According to r2SCAN, Ca2BC2N2(CN) in P1 has a net magnetic moment of 0.00 μB per atom. According to r2SCAN+rVV10, VW₄S₈Cl₂ in P-3m1 has a net magnetic moment of 0.00 μB per atom. At the r2SCAN level, Cs₃AuSn₄ in Pmmn shows a formation energy of -0.43 eV per atom. At the r2SCAN level, KAu4Sn in Cmmm (no spin) shows a formation energy of -0.21 eV per atom. According to r2SCAN+U, LaCoO3 in C2/c has a density of 6.88 g/cm³. In the lab, LaCoO3 (R-3c) shows a density of 7280 kg/m³, or 7.28 g/cm³ (298 K, theoretical density from lattice constants). According to HSE06, K₃LaP₆ in R-3c has a computed band gap of 0.87 eV. According to PBEsol+DMFT at 600 K, paramagnetic, CoGe(BO₃)₂ in R-3 (double counting: following, kelvin: 600) has a gap of the paramagnet by DMFT of 4.5 eV, a paramagnet's largest lasting local moment along one axis by DMFT of 2.9 μB and a largest instantaneous local moment along one axis by DMFT of 2.91 μB. According to r2SCAN, LaMnAl in P4/nmm has a largest atomic moment of 3.95 μB, a magnetisation of 0.00 T, a size of the spin polarisation at Fermi level of 0.0 % and a lead of parallel spins over the best other order of -48 meV per magnetic atom.